First-principles data

| compound | space group | case | functional | remark | result |
|---|---|---|---|---|---|
| UNiP2 | P4/nmm | - | BEEF-vdW | - | mean density of states in a window of roughly ±0.2 eV centred on EF 1.128 states/eV per atom; electron spin polarization in an energy window around EF 66.29 %; maximum spin magnetic moment on a single atom 1.707 μB |
| Al3Cu3Ag | R3m | - | vdW-DF2 | - | mean density of states in a window of roughly ±0.2 eV centred on EF 0.337 states/eV per atom |
| GaZn3Y4 | R-3m | [1-100] axis strained uniaxially by +3.6% | GGA-PBEsol | - | mean density of states in a window of roughly ±0.2 eV centred on EF 0.950 states/eV per atom; energy difference ΔE with respect to the unstrained lattice 8.250 meV/atom; longitudinal stress in uniaxial tension (+) or compression (−) 3.307 GPa |
| Ru3Ge | Fm-3m | fixed Fe3Ge cell | SCAN+rVV10 | - | mean density of states in a window of roughly ±0.2 eV centred on EF 0.941 states/eV per atom; Fermi-surface average of vF 3.240 10⁵ m/s; electron spin polarization in an energy window around EF 6.19 %; maximum spin magnetic moment on a single atom 0.888 μB |
| NiFe2B3 | R32 | fixed Fe2RuB3 cell | DFT-LDA | - | mean density of states in a window of roughly ±0.2 eV centred on EF 0.776 states/eV per atom; electron spin polarization in an energy window around EF -28.86 %; maximum spin magnetic moment on a single atom 0.469 μB |
| CoGaF6 | R-3 | [0001] axis strained uniaxially by -0.75% | r²SCAN | doubtful: the run may have ended in a false, metastable or unconverged electronic or spin state | mean density of states in a window of roughly ±0.2 eV centred on EF 0.648 states/eV per atom |
| TiTe3 (titanium tritelluride) | P4/mmm | fixed SnTe3 cell | r2SCAN+SOC | - | mean density of states in a window of roughly ±0.2 eV centred on EF 0.603 states/eV per atom; maximum spin magnetic moment on a single atom 1.677 μB; max. abs. orbital moment on a single atom 0.011 μB |
| Zr4SiN5 | R-3m | - | rMS-RPBEl | doubtful | mean density of states in a window of roughly ±0.2 eV centred on EF 0.360 states/eV per atom |
| MoTi3C4 | I4/mmm | - | AM05 | - | mean density of states in a window of roughly ±0.2 eV centred on EF 0.300 states/eV per atom |
| Co2Pd6Ni | Fmmm | - | GGA-PBEsol | - | mean density of states in a window of roughly ±0.2 eV centred on EF 1.043 states/eV per atom; electron spin polarization in an energy window around EF -65.66 %; maximum spin magnetic moment on a single atom 2.024 μB |
| AuCd-type PtNb | - | applied [001]–[100] shear of +3% | GGA-PBEsol | - | mean density of states in a window of roughly ±0.2 eV centred on EF 0.835 states/eV per atom; Fermi-surface average of vF 4.067 10⁵ m/s; energy difference ΔE with respect to the unstrained lattice 5.276 meV/atom; shear component of the stress tensor 3.522 GPa |
| Sn4CuPd2Ni | C2/m | - | HSE | - | mean density of states in a window of roughly ±0.2 eV centred on EF 0.304 states/eV per atom |
| PbIr | P63/mmc | - | HSE03 | - | mean density of states in a window of roughly ±0.2 eV centred on EF 0.361 states/eV per atom; Fermi-surface average of vF 8.186 10⁵ m/s |
| Pb3GeO | Pm-3m | - | rMGGAC | doubtful | mean density of states in a window of roughly ±0.2 eV centred on EF 0.230 states/eV per atom |
| Al5NiRh4 | P4/mmm | fixed Co4NiAl5 cell | vdW-DF-C09 | - | mean density of states in a window of roughly ±0.2 eV centred on EF 0.326 states/eV per atom |
| Y3B | R-3m | - | GGA-PBEsol | - | mean density of states in a window of roughly ±0.2 eV centred on EF 1.590 states/eV per atom; Fermi-surface average of vF 2.054 10⁵ m/s |
| PbBaAsCl | Pmm2 | fixed BaPbPCl cell | r2SCAN+rVV10 | - | mean density of states in a window of roughly ±0.2 eV centred on EF 0.213 states/eV per atom |
| purple plague (AuAl2) | Fm-3m | +2% biaxial strain in the (111) plane, other dimensions held | BEEF-vdW | - | mean density of states in a window of roughly ±0.2 eV centred on EF 0.318 states/eV per atom; Fermi-surface average of vF 10.71 10⁵ m/s; energy difference ΔE with respect to the unstrained lattice 9.462 meV/atom; mean in-plane stress σ∥ (positive = tensile) 3.984 GPa |
| Cu2AgSb | P4/mmm | - | MS0 | - | mean density of states in a window of roughly ±0.2 eV centred on EF 0.287 states/eV per atom |
| TlLu3C | Pm-3m | - | WC | - | mean density of states in a window of roughly ±0.2 eV centred on EF 0.119 states/eV per atom |
| Co2Y2Mg3 | Cmmm | - | HSE | - | mean density of states in a window of roughly ±0.2 eV centred on EF 0.346 states/eV per atom; G_Hill 32.34 GPa; VRH-averaged elastic modulus E 81.48 GPa; Poisson's ratio νH in the Hill approximation 0.260; vL (polycrystal) 4.922 km s⁻¹; polycrystalline transverse sound velocity 2.804 km s⁻¹ |
| ErSeI | Pmmn | - | rVV10 | not the ground state | mean density of states in a window of roughly ±0.2 eV centred on EF 1.636 states/eV per atom; electron spin polarization in an energy window around EF -82.28 % |
| Ag6TaSb | P4/mmm | - | WC | - | mean density of states in a window of roughly ±0.2 eV centred on EF 0.749 states/eV per atom |
| CuTa3 | Cmmm | under an applied pressure of 8 GPa | HSE | - | mean density of states in a window of roughly ±0.2 eV centred on EF 0.642 states/eV per atom; Fermi-surface average of vF 4.924 10⁵ m/s |
| SnAg2Ca3 | P4/mmm | fixed Ca3Ag2Ga cell | r²SCAN | - | mean density of states in a window of roughly ±0.2 eV centred on EF 0.475 states/eV per atom |
| Sn2PdSr | Cmcm | - | HSEsol | - | mean density of states in a window of roughly ±0.2 eV centred on EF 0.331 states/eV per atom; G_Hill 28.54 GPa; VRH-averaged elastic modulus E 74.95 GPa; Poisson's ratio νH in the Hill approximation 0.313; vL (polycrystal) 3.849 km s⁻¹; polycrystalline transverse sound velocity 2.007 km s⁻¹ |
| ordered IrAl0.5Ga0.5 | Fm-3m | - | GGA-PBEsol | doubtful: the average over energy may be far from the value at the Fermi level itself, and can even change the other way | mean density of states in a window of roughly ±0.2 eV centred on EF 0.428 states/eV per atom; Fermi-surface average of vF 3.642 10⁵ m/s |
| Sn2Hf | Cmcm | applied [001]–[010] shear of +3% | WC | - | mean density of states in a window of roughly ±0.2 eV centred on EF 0.383 states/eV per atom |
| W2TiGe2 | P4/mbm | fixed TiTa2Ge2 cell | GGA-PBEsol | - | mean density of states in a window of roughly ±0.2 eV centred on EF 0.732 states/eV per atom |
| Zn5Cu4 | I4/mmm | (001) biaxial strain, ε = -1% | r²SCAN | - | mean density of states in a window of roughly ±0.2 eV centred on EF 0.206 states/eV per atom; mean in-plane stress σ∥ (positive = tensile) -0.426 GPa |
| Ba2C2I | C2/c | - | r²SCAN | - | mean density of states in a window of roughly ±0.2 eV centred on EF 0.452 states/eV per atom |
| FeCo3Zn4 | P4/mmm | -1.5% biaxial strain in the (001) plane | GGA-PBEsol | - | mean density of states in a window of roughly ±0.2 eV centred on EF 1.325 states/eV per atom; electron spin polarization in an energy window around EF -75.23 %; maximum spin magnetic moment on a single atom 2.349 μB; energy difference ΔE with respect to the unstrained lattice 2.439 meV/atom; mean in-plane stress σ∥ (positive = tensile) -2.502 GPa |